DFT results

PET-OMat-S (machine-learned potential) gives substitutional Si on the S site in GeS2 in I-42d, No. 122 (1 of 20 replaced) a substitution energy of 2.29 eV.

r2SCAN+D3(BJ) predicts that the neutral Ir self-interstitial in AgIn3IrPdY3 in P3, No. 143 (27-atom supercell) has a density of states within about 0.4 eV of the Fermi energy of 0.491 states/eV per atom.

HISS predicts that the neutral As vacancy in As4BrKO6 in P6/mmm, No. 191 (36-atom supercell) has a calculated largest gap near EF of 3.191 eV and a largest atomic spin magnetic moment of 0.358 μB.

hybrid DFT (HSE06) gives a neutral C-on-Zn antisite in SrZnC2N4 in P21/m (32-atom cell) a calculated largest gap near EF of 3.221 eV and a calculated energy gap between occupied and unoccupied states of 3.221 eV.

hybrid DFT (HSE06) gives substitutional Hg on the Au site in L12-ordered Au3Cu (Hg doping level: 16.7%) a density of states within about 0.4 eV of the Fermi energy of 0.245 states/eV per atom.

DFT-PBEsol predicts that the neutral O vacancy (site 2 of 2) in OZr2 in P-31m, No. 162 (27-atom supercell, Zr-rich conditions) has a formation energy E_f of -0.17 eV.

hybrid DFT (HSE06) gives substitutional Bi on the Sb site (next to 2 Sb and 4 Sn) in Sb3Sn in Pmm2, No. 25 (1 of 24 replaced) (remark: doubtful: the cells may differ in a second way, such as a distortion that only some of them made, so their differences needn't come from the stated change) a density of states within about 0.4 eV of the Fermi energy of 0.401 states/eV per atom.

SOGGA gives an ultrathin sheet of F6HgTl in P-1, No. 2 (1 ML) a WF of 8.66 eV.